Computed values

Formula; Symmetry; Theory; Calculated electronic band gap [eV]
B4P3N; Imm2; GW (G₀W₀@HSE06); 1.13